At the PBEsol level, the vacancy formed by removing one surface Si atom from Si-terminated C11b WSi$_2$(101) (bulk-terminated, minimum-surface-energy termination) (remark: not checked against measurements; this ideal face wouldn't be stable in equilibrium; may not be converged with the cell's size) shows a 300 °C effective formation energy referred to the bulk crystal at stoichiometry of 2.06 eV.